Computed values

* FrAu₂CuSe₂ (C2/m), -2% uniaxial strain along [010]: DFT (r2SCAN) volume per atom 32 Å³/atom
* Sr₂CaLaIr (P4/mmm): r²SCAN-L DOS within ~0.2 eV of EF 0.728 states/eV per atom
* CsGaNH (P3m1): TASK calculated band gap 2.2 eV
* Pb₃Zn₂S₃Te₂ (R3m): vdW-DF (remark: doubtful: it includes the strain energy of another functional's geometry) E_form -0.5 eV atom⁻¹